When orthorhombic CoMoNi (#44) is calculated with r²SCAN, the electrons per atom (filled shells, Mo 4d) is 5.4, the band centre from the Fermi level (filled shells, Mo 4d) is -3.02 eV, the electrons per atom (filled shells, Co 3d) is 7.8, the band centre from the Fermi level (filled shells, Co 3d) is -2.23 eV, the electrons per atom (filled shells, Ni 3d) is 8.8 and the band centre from the Fermi level (filled shells, Ni 3d) is -2.18 eV.

When orthorhombic AgCaIn6 (#65) is calculated with r²SCAN, the electrons per atom (filled shells, Ag 4d) is 9.8, the band centre from the Fermi level (filled shells, Ag 4d) is -4.98 eV, the electrons per atom (filled shells, In 5s) is 1.3, the band centre from the Fermi level (filled shells, In 5s) is -4.96 eV, the electrons per atom (filled shells, In 5p) is 2.0 and the band centre from the Fermi level (filled shells, In 5p) is -3.12 eV.

We ran r²SCAN on Sr2Au3GaGe4 (P-4m2) and found that its electrons per atom (filled shells, Au 5d) is 9.6, its band centre from the Fermi level (filled shells, Au 5d) is -5.24 eV, its electrons per atom (filled shells, Ga 4s) is 1.2, its band centre from the Fermi level (filled shells, Ga 4s) is -6.48 eV, its electrons per atom (filled shells, Ga 4p) is 2.2 and its band centre from the Fermi level (filled shells, Ga 4p) is -4.35 eV.

When Ca4SnSe5 (C2/m) is calculated with r2SCAN+rVV10, the electrons per atom (filled shells, Sn 5s) is 1.9, the band centre from the valence band top (filled shells, Sn 5s) is -5.16 eV, the electrons per atom (filled shells, Sn 5p) is 1.7, the electrons per atom (filled shells, Se 4p) is 5.2 and the band centre from the valence band top (filled shells, Se 4p) is -2.22 eV.

We ran r²SCAN on tetragonal B2FeMnY (#119) and found that its electrons per atom (filled shells, Y 4d) is 2.0, its band centre from the Fermi level (filled shells, Y 4d) is -3.13 eV, its electrons per atom (filled shells, Mn 3d) is 5.8, its band centre from the Fermi level (filled shells, Mn 3d) is -2.38 eV, its electrons per atom (filled shells, Fe 3d) is 6.7 and its band centre from the Fermi level (filled shells, Fe 3d) is -2.59 eV.

When tetragonal Al3Ca2InZn4 (#115) is calculated with r²SCAN, the electrons per atom (filled shells, Al 3p) is 3.2 and the band centre from the Fermi level (filled shells, Al 3p) is -2.51 eV.

When orthorhombic Pd8SbSn2 (#71) is calculated with r²SCAN, the electrons per atom (filled shells, Sb 5s) is 1.6, the band centre from the Fermi level (filled shells, Sb 5s) is -10.31 eV, the electrons per atom (filled shells, Sb 5p) is 3.2 and the band centre from the Fermi level (filled shells, Sb 5p) is -4.62 eV.

We ran r2SCAN+U on Bi2CoPdO6 (P21/c) and found that its electrons per atom (filled shells, Bi 6s) is 1.8, its band centre from the valence band top (filled shells, Bi 6s) is -8.67 eV, its electrons per atom (filled shells, Bi 6p) is 1.3, its band centre from the valence band top (filled shells, Bi 6p) is -4.16 eV, its electrons per atom (filled shells, Co 3d) is 7.1 and its band centre from the valence band top (filled shells, Co 3d) is -3.20 eV.